Simulation summary

Ta2W3Mo4 [P-3m1] | PBEsol | a-axis lattice constant: 4.467 angstrom | c-axis lattice parameter: 8.269 angstrom | density ρ: 15.07 g cm⁻³ | nearest-neighbor distance averaged over all atoms: 2.715 angstrom
Fr<sub>3</sub>HCl<sub>2</sub> [P-3m1, trigonal] | HSE06 | a-axis lattice constant: 4.940 angstrom | c-axis lattice parameter: 12.17 angstrom | density ρ: 4.785 g cm⁻³ | nearest-neighbor distance averaged over all atoms: 3.470 angstrom
Ag6Al6MoTi2W [Fmmm], uniaxial strain ε = +1.2% along [010] | PBEsol | a-axis lattice constant: 7.996 angstrom | lattice parameter b: 8.310 angstrom | c-axis lattice parameter: 15.38 angstrom | density ρ: 7.702 g cm⁻³ | nearest-neighbor distance averaged over all atoms: 2.739 angstrom | minimum first-shell distance around Al: 2.691 angstrom
VTi<sub>2</sub>Si<sub>3</sub>C<sub>6</sub> [P3m1, trigonal] | r2SCAN | a-axis lattice constant: 3.166 angstrom | c-axis lattice parameter: 15.85 angstrom | density ρ: 3.658 g cm⁻³ | nearest-neighbor distance averaged over all atoms: 1.922 angstrom | minimum first-shell distance around Si: 1.885 angstrom | longest center-to-vertex distance in the Si coordination polyhedron: 1.922 angstrom